formula	space group	system	method	remark	result
N vacancy close to the GaN(1-100)/SiO2 interface	-	4.4 Å into the GaN from interface 1, site bonded to 4 Ga	HSE06	one site in one model; this method missed its lab check	isotropic Ga-69 hyperfine coupling of the atom with the most spin (charge state 0) 783.2 MHz
alpha-quartz SiO2	-	As-Sn pair (As_Si–Sn_Si), charge 0, spin 1/2, about C1 symmetry, nucleus: Si with 4 O at 1.60 to 1.63 Å, 3.18 Å from the atom with the most spin	HSE06	this charge is never the stable one; the isotropic part lacks core polarization	principal ²⁹Si hyperfine value (smallest in size) -3.81 MHz; principal ²⁹Si hyperfine value (middle in size) -4.22 MHz; principal ²⁹Si hyperfine value (largest in size) -10.6 MHz
the aqueous cleavage of the Si-N bond of Si(OH)3-NHSiH3 (a cluster model of silicon nitride) by water	-	6 further explicit waters, in pure water, associative path	ωB97M-V/SMD//B3LYP-D4	this method missed its lab check; the change with temperature is unreliable; ωB97M-V's Si-N barriers are far below those from measured etch rates	Gibbs energy barrier at 80 °C (largest rise from the reactants or any minimum reached first) 82.1 kJ/mol; log10 of the Eyring rate per bond in s⁻¹ (80 °C, in pure water) 0.7; Gibbs energy barrier at 160 °C (largest rise from the reactants or any minimum reached first) 98.3 kJ/mol; log10 of the Eyring rate per bond in s⁻¹ (160 °C, in pure water) 1.1
indium zinc oxide (amorphous, 1 In per 5 Zn)	-	O atom (bonded to 2 In and 2 Zn; 2.93 Å from the defect) at an O vacancy (charge 0; the missing O was bonded to 1 In and 3 Zn; nearest metals Zn at 1.3 Å, Zn at 1.5 Å, Zn at 2.1 Å, In at 2.6 Å and In at 3.4 Å)	HSE06 on r2SCAN geometries	such values missed their lab check; a learned potential made the glass; includes a lasting rearrangement of the glass	quadrupole coupling C_Q of ¹⁷O 1.54 MHz
diamond cubic Si	Fd-3m	Zn on Si's site next to interstitial Co, charge 0, spin 1/2, about Cs symmetry, nucleus: Si with 4 Si at 2.34 to 2.36 Å, 4.8 Å from the atom with the most spin	DD-PBE0 on HSE06 geometries	the ground state is unsure; may be spin-contaminated	net spin on the atom (in its Voronoi cell) -0.029 electrons
anatase TiO2	I41/amd	N on O's site, net spin 0 μB at charge +1 and 1 μB at charge 0, in a metastable form at charge +1	HSE06	one charge is never the lowest (negative U); a lower electronic state was found; such values missed their lab check	emission width at 0 K (electron capture at charge +1) 0.58 eV
aqueous equilibrium [Pb(C3H2O4)(H2O)3] + 2 H2O ⇌ [Pb(C3H2O4)(OH)(H2O)4]⁻ + H⁺	-	ligand, in any protonation state: malonate	ωB97M-V/SMD//B3LYP-D4 with 12 explicit outer waters	this method missed its lab check; the method's mean absolute error on like measurements is 1.6 log units	pKa at 25 °C 9.8; standard Gibbs energy of reaction at 25 °C 56.0 kJ/mol
monoclinic ZrO2	P21/c	Nb-Sc pair (Nb_Zr–Sc_Zr), charge -1, spin 1/2, about C1 symmetry, nucleus: Zr with 7 O at 2.06 to 2.27 Å, 3.32 Å from the atom with the most spin	HSE06	hardly checked against measurements for such a metal; the isotropic part is numerically unsure by about 3 MHz; the isotropic part lacks core polarization	isotropic ⁹¹Zr hyperfine coupling a -4.33 MHz
a-In–Ga–Zn–O with cation ratio In:Ga:Zn = 2:1:3	-	O atom (of a hydroxyl; neighbours Zn at 2.02 Å (which has 5 O), In at 2.17 Å (6 O), Zn at 2.18 Å (5 O); H at 0.981 Å; 0.98 Å from the defect) at interstitial H (charge +1; as a hydroxyl; nearest metals Zn at 2.4 Å, Ga at 2.4 Å, In at 2.4 Å, Zn at 2.6 Å and In at 2.7 Å)	r2SCAN ΔSCF	a learned potential made the glass; includes a lasting rearrangement of the glass; without the cell's charged background, about 0.2 eV higher per unit of positive charge	core-level O 1s binding-energy shift (relative to its element's mean in the defect-free film) 1.34 eV
reaction Ti(CH3)Cl3* + H* → Ti(CH3)Cl2* + HCl* on Al-terminated Al3Ti(110) precovered with 17.1 H per nm²	-	periodic surface cell of 1.4 square nanometres	r2SCAN+rVV10//rev-vdW-DF2	the same calculation in rev-vdW-DF2 missed its lab check on clean surfaces' barriers; the barrier may be too high, as the path starts above the reactants' lowest state; the surface itself rearranges; the layer rearranges into a higher form than its reference, and a lower one may exist; the search may have missed a lower arrangement of the layer; a lower path, on which other bonds change too, may exist	activation barrier from the separately adsorbed reactants 2.41 eV
non-crystalline SiC hydrogenated to 42 at.% H (cell formula Si40C44H60)	-	reaction Si-Si + H2S → Si-SH + H-Si of one molecule with one Si-Si bond, local environment of one typical 2.31 Å bond: 1 H, 2 C and 1 Si around the attacked Si, 2 C and 2 Si around the departing Si, with angles of 103°, 113° and 114° to the bond at the latter	r2SCAN+rVV10	not checked against measurements; the glass is a bond-switching model	energy of the molecule beside the bond before it reacts (relative to the free gas and the empty glass) 0.29 eV
BN	-	recoiling B atom, hexagonal BN structure, bonded to 3 N, 192-atom cell at 0 K, at r2SCAN+rVV10's lattice, kicked about 3° off [0001], 88° from pointing at a bonded neighbour, on a line that passes 0.2 Å from the N atom 3.2 Å ahead, one trajectory after a recoil of 39.1 eV	r2SCAN molecular dynamics	-	number of vacant B sites left 0.00; number of vacant N sites left 1; number of atoms left out of place (interstitial, shifted or on another element's site) 2; number of atoms that took a like atom's site 0.00; final distance of the struck atom from its site 0.0 Å
gaseous ZnEt(NiPr2)	-	name: (diisopropylamido)(ethyl)zinc	G0W0@ωB97X-D3(BJ)//ωB97X-D3(BJ)	not checked against measurements	binding energy of occupied level 26 (counted from the highest, with levels of like energy grouped) 24.8 eV; binding energy of occupied level 27 (counted from the highest, with levels of like energy grouped) 27.1 eV
indium gallium oxide (amorphous, 2 In per 1 Ga)	-	O atom (neighbours In at 2.04 Å (which has 6 O), In at 2.09 Å (6 O), In at 2.18 Å (5 O)), 1 eV broadening applied, energies calibrated with the experimental ZnO peak, for defect-free quenched realization 6 after reorganising to a lower-energy structure	r2SCAN with a full core hole	such values missed their lab check; a learned potential made the glass	onset of the O K-edge absorption (where the cross-section reaches 0.25 Mb) 531.40 eV; centroid of the O K-edge absorption (over 528 to 548 eV) 538.40 eV; peak energy of the O K-edge absorption (1st of 2 peaks) 533.2 eV; peak energy of the O K-edge absorption (2nd of 2 peaks) 540.3 eV
gallium zinc oxide (amorphous, 2 Ga per 1 Zn)	-	O atom (bonded to 3 Ga at 1.83 to 1.96 Å), quenched structure 6, no defects	LAK on r2SCAN geometries	such values missed their lab check; a learned potential made the glass	quadrupole coupling C_Q of ¹⁷O 5.17 MHz
Zn at an Mo site in a-MoN	-	site-averaged	PBEsol on r2SCAN geometries	not checked against measurements; a learned potential made the glass; other atoms move most in some hops; only 2 sites gave a value; sites were chosen for an easy hop of the host's atom	barrier to hop into a neighbouring Mo vacancy 0.57 eV
alpha-Al2O3	R-3c	Na on Al's site, charge 0, spin 1, about C1 symmetry, nucleus: Al with 6 O at 1.81 to 2.02 Å, 1.88 Å from the atom with the most spin, mean of 2 alike	PBEsol on HSE06 geometries	the isotropic part lacks core polarization	isotropic ²⁷Al hyperfine coupling a -8.93 MHz; axial ²⁷Al hyperfine coupling b (A∥ = a + 2b) 0.27 MHz
a-In–Ga–Zn–O with cation ratio In:Ga:Zn = 2:1:2	-	Ga atom (bonded to 4 O; 3.69 Å from the defect) at an O vacancy with one H 3.2 Å away (charge -1; as H on metal; the missing O was bonded to 1 In, 1 Ga and 2 Zn; the metals nearest to the vacant site are Ga at 1.5 Å, In at 1.9 Å, Zn at 2.2 Å, In at 3.0 Å and In at 3.6 Å)	r2SCAN	such values missed their lab check; a learned potential made the glass; metals trap two of the electrons, and in HSE06 such forms are almost never as stable as charge +1	quadrupole coupling C_Q of ⁷¹Ga 12.5 MHz; field-gradient asymmetry η 0.84
bare Rh(111) surface	-	surface Rh atom (bonded to 9 Rh, and to Al of the adsorbate; level with the adsorbate-free surface's top heavy atom; one of 3 alike) beside the adsorbed product of the step AlMe2* → AlMe* + Me* (earlier: AlMe3 monomer dissociates at its bond to Me), adsorbed at an areal density of 1.01/nm²	r2SCAN+rVV10	the product may have lower forms	shortest bond length Rh-Rh 2.62 Å; longest bond length Rh-Rh 2.74 Å; bond length Rh-Al (to the adsorbate) 2.44 Å
rhombohedral LaAlO3	R-3c	Mg atom occupying an Al lattice site, total spin moment of 3 μB in the +2 charge state and 2 μB in the +1 charge state	DD-r2SCAN	-	mass-weighted displacement ΔQ between the charge states (+2/+1) 2.76 amu^½ Å; largest displacement of an atom between the charge states (+2/+1) 0.19 Å
nitrogen adatom on gold (100)	-	-	transition-state theory on r2SCAN+rVV10	this method missed its lab check on barriers	rate per path of hopping in the easiest direction (25 °C) 2.8e+09 s⁻¹; rate per path of hopping in the easiest direction (100 °C) 1.4e+10 s⁻¹; rate per path of hopping in the easiest direction (250 °C) 8.7e+10 s⁻¹; rate per path of hopping in the easiest direction (400 °C) 2.4e+11 s⁻¹
diffusion of the interstitial B in bulk NiAl	-	-	PBEsol	the same calculation in r2SCAN missed its lab check	migration barrier 0.15 eV
pristine Co(0001)	-	band of the C-N stretch of NH bonded to C and two Co (one mode per cell) at the reacting site after the step aniline → NHPh* + H* (aniline dissociates at a bond to H), slab model with a cell area of 0.8 nm²	rev-vdW-DF2	such values missed their lab check in r2SCAN+rVV10; the product may have lower forms	harmonic wavenumber 1188 cm-1
gaseous SiCl(NMe2)2	-	name: chlorobis(dimethylamido)silicon	G0W0@ωB97X-D3(BJ)//ωB97X-D3(BJ)	not checked against measurements	binding energy of occupied level 7 (counted from the highest, with levels of like energy grouped) 11.9 eV; binding energy of occupied level 8 (counted from the highest, with levels of like energy grouped) 12.6 eV; binding energy of occupied level 9 (counted from the highest, with levels of like energy grouped) 12.7 eV; binding energy of occupied level 10 (counted from the highest, with levels of like energy grouped) 12.9 eV; binding energy of occupied level 11 (counted from the highest, with levels of like energy grouped) 13.3 eV; binding energy of occupied level 12 (counted from the highest, with levels of like energy grouped) 14.1 eV